DFT results

compound & system & functional & remark & result \\
\hline
Ti₃AlC(001)/m-HfO₂(001)/Ti₃AlC(001) stack & interstitial O (1.9 Å into the monoclinic HfO2(001) from the electrode's outer plane; nearest its centre are O at 0.0 Å, Al at 1.9 Å and Hf at 2.0 Å) in a stack & PBEsol on r2SCAN geometries & atoms' shifts narrowly missed their lab check; one small model of the interface; the stack's own moments are left out & defect-induced Al 2p BE shift in the initial-state approximation (one atom, 1.9 Å from the defect center) 0.31 eV; defect-induced Hf 4f BE shift in the initial-state approximation (one atom, 2.0 Å from the defect center) -0.14 eV; defect-induced Hf 4f BE shift in the initial-state approximation (one atom, 2.2 Å from the defect center) 0.01 eV; defect-induced O 1s XPS binding energy shift in the initial-state approximation, averaged over 2 atoms located 2.6 Å from the center of the defect -0.18 eV; defect-induced O 1s BE shift in the initial-state approximation (one atom, 2.8 Å from the defect center) 0.02 eV; defect-induced O 1s BE shift in the initial-state approximation (one atom, 2.9 Å from the defect center) -0.07 eV \\
Al₂O₃ on (001)-oriented Ge & O vacancy (charge +2; 3.5 Å into the amorphous Al2O3 from the interface; nearest its centre are O at 1.9 Å, Al at 1.9 Å and Al at 2.0 Å) in a stack & PBEsol on HSE06 geometries & atoms' shifts narrowly missed their lab check; one small model of the interface; includes a wider rearrangement of the stack & defect-induced Al 2p BE shift in the initial-state approximation (one atom, 3.6 Å from the defect center) 1.62 eV; change in O 1s binding energy on introducing the defect (initial-state model, single atom, lower in value of 2 kinds of site 3.7 Å from the defect centre) -0.04 eV; initial-state O 1s BE shift due to the defect for the atom with the higher of 2 distinct values 3.7 Å from its center 0.75 eV; change in Al 2p binding energy on introducing the defect (initial-state model, single atom, lower in value of 2 kinds of site 3.7 Å from the defect centre) 0.79 eV; initial-state Al 2p BE shift due to the defect for the atom with the higher of 2 distinct values 3.7 Å from its center 0.86 eV \\
bilayer of a-Al₂O₃ on top of a-InGaZnO₄ & O vacancy with added N (charge -1; 1.8 Å into the amorphous Al2O3 from the interface; nearest its centre are N at 0.0 Å, Al at 1.8 Å and Al at 1.8 Å) in a stack & PBEsol on HSE06 geometries & atoms' shifts narrowly missed their lab check; one small model of the interface & defect-induced Al 2p BE shift in the initial-state approximation (one atom, 3.4 Å from the defect center) -0.38 eV; defect-induced O 1s BE shift in the initial-state approximation (one atom, 3.6 Å from the defect center) -0.63 eV \\
W(110)/a-Al₂O₃/W(110) (+6.2 O/nm²) & N on O's site (1.2 Å outside the electrode's outer plane; nearest its centre are N at 0.0 Å, Al at 1.8 Å and W at 2.0 Å) in a stack & PBEsol on r2SCAN geometries & atoms' shifts narrowly missed their lab check; one small model of the interface; the stack has a lower, rebuilt form & defect-induced Al 2p BE shift in the initial-state approximation (one atom, 1.8 Å from the defect center) -0.45 eV; defect-induced W 4f BE shift in the initial-state approximation (one atom, 2.0 Å from the defect center) -0.07 eV; defect-induced W 4f XPS binding energy shift in the initial-state approximation, averaged over 2 atoms located 2.1 Å from the center of the defect -0.11 eV; defect-induced O 1s BE shift in the initial-state approximation (one atom, 2.6 Å from the defect center) -0.13 eV; defect-induced O 1s BE shift in the initial-state approximation (one atom, 2.8 Å from the defect center) -0.17 eV; defect-induced O 1s BE shift in the initial-state approximation (one atom, 2.9 Å from the defect center) -0.05 eV \\
bilayer of a-Al₂O₃ on top of a-In₃GaZn₂O₈ & O vacancy (charge +2; 1.2 Å into the amorphous Al2O3 from the interface; nearest its centre are Al at 2.2 Å, O at 2.2 Å and O at 2.6 Å) in a stack & PBEsol on HSE06 geometries & atoms' shifts narrowly missed their lab check; one small model of the interface; includes a wider rearrangement of the stack & defect-induced Al 2p BE shift in the initial-state approximation (one atom, 2.8 Å from the defect center) 0.32 eV; defect-induced O 1s BE shift in the initial-state approximation (one atom, 2.9 Å from the defect center) 0.66 eV; change in O 1s binding energy on introducing the defect (initial-state model, single atom, lower in value of 2 kinds of site 3.0 Å from the defect centre) -0.12 eV; initial-state O 1s BE shift due to the defect for the atom with the higher of 2 distinct values 3.0 Å from its center 0.24 eV; defect-induced O 1s BE shift in the initial-state approximation (one atom, 3.1 Å from the defect center) 0.07 eV; defect-induced O 1s BE shift in the initial-state approximation (one atom, 3.2 Å from the defect center) 0.23 eV \\